{"formula": "gaseous W(C2Me2)(CO)4", "case": "name: (2-butyne)tetracarbonyltungsten", "xc": "G0W0@ωB97X-D3(BJ)//ωB97X-D3(BJ)", "remark": "not checked against measurements", "negative of the energy of occupied level 7 relative to vacuum, counted from the highest, degenerate levels grouped [eV]": 14.4, "negative of the energy of occupied level 8 relative to vacuum, counted from the highest, degenerate levels grouped [eV]": 14.6, "negative of the energy of occupied level 9 relative to vacuum, counted from the highest, degenerate levels grouped [eV]": 14.7, "negative of the energy of occupied level 10 relative to vacuum, counted from the highest, degenerate levels grouped [eV]": 15.0, "negative of the energy of occupied level 11 relative to vacuum, counted from the highest, degenerate levels grouped [eV]": 15.0, "negative of the energy of occupied level 12 relative to vacuum, counted from the highest, degenerate levels grouped [eV]": 15.1}
{"formula": "transition state of the gas-phase ligand exchange MoCp2Cl2 + AlH3 → MoHCpCl2 + AlH2Cp", "case": "on the triplet potential energy surface, elementary step 2 of 2", "xc": "ωB97X-D3(BJ)", "absolute value of the imaginary frequency [cm-1]": 199, "d(Mo–Al) of the additional bond between the reactants [Å]": 2.85, "Mo-Al Mayer bond order (extra bond between the reactants)": 0.38, "d(Mo–H) of the additional bond between the reactants [Å]": 2.63, "Mo-H Mayer bond order (extra bond between the reactants)": 0.14, "sum of Hirshfeld charges on the atoms of the first reactant [e]": 0.10}
{"formula": "(101̄0) surface of fluorinated wurtzite-type ZnO, 11.9 F atoms/nm²", "case": "ligand transfer F* + TaCl5 → Cl* + TaFCl4, which hands Cl to a top Zn atom (originally bonded to 4 F and 1 O), 1.34 nm^2 surface supercell", "xc": "rev-vdW-DF2//r2SCAN+rVV10", "remark": "r2SCAN+rVV10 missed its lab check on barriers; a higher saddle may lie on the way; a lower path may exist; a more strongly bound state lies off this path; the surface is metastable, as it has a lower form", "overall barrier height with desorption, max(Ej − Ei) for state j after state i [eV]": 0.80}
{"formula": "SiC", "sg": "F4̄3m, no. 216", "case": "uniaxial deformation normal to the (111) planes, Poisson effect suppressed", "xc": "DFT-r2SCAN", "lowest phonon frequency at 12% tensile strain (small-supercell wavevectors, translational modes excluded, negative if imaginary) [THz]": 8.31}